First-principles data

Pd3CuGa2(110) surface (P4/mmm), 8.9 Å thin film | HSE06 | computed band gap 0.00 eV
Mn3Ru3ZnP4 (P-6m2), selenium substituting for phosphorus (Se_{P}) (9-fold site), 1 out of 12 | vdW-DF2 (remark: doubtful: it includes the strain energy of another functional's geometry) | substitution energy 1.76 eV